{"compound": "Ni5Zn2As", "space_group": "I4/mmm", "system": "(100) surface, 7.2 Å film", "method": "DFT (LDA)", "remark": "doubtful: it includes the strain energy of another functional's geometry", "surface energy σ [J/m2]": 2.07}
{"compound": "V3Ru2Fe2", "space_group": "R-3m", "system": "(0001) surface, 17.7 Å film", "method": "r2SCAN+rVV10", "remark": "doubtful", "surface energy σ [J/m2]": 3.06}
{"compound": "Ti4C3O(11-20)", "space_group": "R-3m", "system": "7.6-Å-thick slab", "method": "DFT-PBEsol", "surface energy σ [J/m2]": 3.31}
{"compound": "Pt4BaSi4(100)", "space_group": "I4/m", "system": "4.2-Å-thick slab", "method": "DFT-r2SCAN", "surface energy σ [J/m2]": 1.17}
{"compound": "Zr2Hf3C5(110)", "space_group": "I4/mmm", "system": "9.3-Å-thick slab", "method": "r2SCAN+SOC", "remark": "doubtful: it includes the strain energy of another functional's geometry", "surface energy σ [J/m2]": 1.83}
{"compound": "Pd3Pt(11-20)", "space_group": "P-6m2", "system": "5.5-Å-thick slab", "method": "DFT-HSE06", "remark": "doubtful: it includes the strain energy of another functional's geometry", "surface energy σ [J/m2]": 1.68}
{"compound": "SnPb2STe2(11-20)", "space_group": "P3m1", "system": "4.4-Å-thick slab", "method": "MS1", "remark": "doubtful: it includes the strain energy of another functional's geometry", "surface energy σ [J/m2]": 0.16}
{"compound": "Al3CuRu2(101)", "space_group": "P4/mmm", "system": "11.4-Å-thick slab", "method": "r2SCAN+SOC", "remark": "doubtful: it includes the strain energy of another functional's geometry", "surface energy σ [J/m2]": 2.63}
{"compound": "La2WO6", "space_group": "Pmn21", "system": "(100) surface, 11.0 Å film", "method": "DFT-HSE06", "surface energy σ [J/m2]": 0.92}
{"compound": "GaBiO3(001)", "space_group": "Pnma", "system": "10.8-Å-thick slab", "method": "DFT (LDA)", "remark": "doubtful: it includes the strain energy of another functional's geometry", "surface energy σ [J/m2]": 1.27}
{"compound": "Al2PAs", "space_group": "P-6m2", "system": "(11-20) surface, 5.5 Å film", "method": "DFT-r2SCAN", "surface energy σ [J/m2]": 0.41}
{"compound": "SrRh2B2", "space_group": "Fddd", "system": "(010) surface, 4.7 Å film", "method": "PET-OMat-S (machine-learned potential)", "surface energy σ [J/m2]": 1.19}
{"compound": "RhNb(010)", "space_group": "P21/m", "system": "6.8-Å-thick slab", "method": "MACE-MPA-0 (machine-learned potential)", "surface energy σ [J/m2]": 2.02}
{"compound": "Ir2CaO6(11-20)", "space_group": "P-31m", "system": "5.2-Å-thick slab", "method": "DFT-r2SCAN", "surface energy σ [J/m2]": 1.24}
{"compound": "PrTeCl(100)", "space_group": "P4/nmm", "system": "4.4-Å-thick slab", "method": "PET-OMat-S (machine-learned potential)", "surface energy σ [J/m2]": 0.19}
{"compound": "AlAuTi(11-20)", "space_group": "P-6m2", "system": "6.5-Å-thick slab", "method": "MS-B86bl", "remark": "doubtful: it includes the strain energy of another functional's geometry", "surface energy σ [J/m2]": 1.74}
{"compound": "Ti4VGa5", "space_group": "P4/mmm", "system": "(101) surface, 8.1 Å film", "method": "DFT-PBEsol", "surface energy σ [J/m2]": 2.10}
{"compound": "InNb3(110)", "space_group": "P4/mmm", "system": "4.8-Å-thick slab", "method": "MACE-MPA-0 (machine-learned potential)", "surface energy σ [J/m2]": 1.55}
{"compound": "BaB6 (barium hexaboride)", "space_group": "Pm-3m", "system": "(110) surface, 6.0-Å-thick slab", "method": "PBEsol+D3", "remark": "doubtful: it includes the strain energy of another functional's geometry", "surface energy σ [J/m2]": 2.93}
{"compound": "HgMgTe2(11-20)", "space_group": "P3m1", "system": "9.2-Å-thick slab", "method": "PET-MAD-S 1.6 (machine-learned potential)", "surface energy σ [J/m2]": 0.26}
{"compound": "ZnRh4Hf5(101)", "space_group": "P4/mmm", "system": "12.9-Å-thick slab", "method": "DFT-HSE06", "remark": "doubtful: it includes the strain energy of another functional's geometry", "surface energy σ [J/m2]": 2.21}
{"compound": "Sc3Pt2Ga3", "space_group": "P-62m", "system": "(10-10) surface, 12.2 Å film", "method": "DFT-HSE06", "remark": "doubtful: it includes the strain energy of another functional's geometry", "surface energy σ [J/m2]": 1.65}
{"compound": "AgBS2", "space_group": "C2/c", "system": "(001) surface, 6.9 Å film", "method": "DFT-r2SCAN", "surface energy σ [J/m2]": 0.33}
{"compound": "AgF2 (silver(II) fluoride)", "space_group": "Pbcn", "system": "(010) surface, 15.9-Å-thick slab", "method": "PET-MAD-S 1.6 (machine-learned potential)", "surface energy σ [J/m2]": 0.93}
{"compound": "Sc6Ge2PTe3(010)", "space_group": "C2/m", "system": "17.7-Å-thick slab", "method": "PET-OMAD-S (machine-learned potential)", "surface energy σ [J/m2]": 1.29}
{"compound": "BiAgSr(110)", "space_group": "F-43m", "system": "7.5-Å-thick slab", "method": "TM", "remark": "doubtful: it includes the strain energy of another functional's geometry", "surface energy σ [J/m2]": 0.69}
{"compound": "AgScF4(010)", "space_group": "P21/c", "system": "5.2-Å-thick slab", "method": "DFT-PBEsol", "surface energy σ [J/m2]": 0.22}
{"compound": "YF3 (yttrium fluoride)", "space_group": "P-3c1", "system": "(0001) surface, 6.9-Å-thick slab", "method": "DFT-r2SCAN", "surface energy σ [J/m2]": 0.64}
{"compound": "La2PtPd2", "space_group": "Immm", "system": "(010) surface, 13.3 Å film", "method": "HSEsol", "remark": "doubtful: it includes the strain energy of another functional's geometry", "surface energy σ [J/m2]": 1.11}
{"compound": "SrCuGe", "space_group": "P-6m2", "system": "(11-20) surface, 6.2 Å film", "method": "DFT-HSE06", "remark": "doubtful: it includes the strain energy of another functional's geometry", "surface energy σ [J/m2]": 0.91}
{"compound": "Cu3Ni(110)", "space_group": "P4/mmm", "system": "3.5-Å-thick slab", "method": "MEAM (force field)", "surface energy σ [J/m2]": 1.46}
{"compound": "NiVGe(001)", "space_group": "P21/m", "system": "13.4-Å-thick slab", "method": "DFT (LDA)", "remark": "doubtful: it includes the strain energy of another functional's geometry", "surface energy σ [J/m2]": 2.71}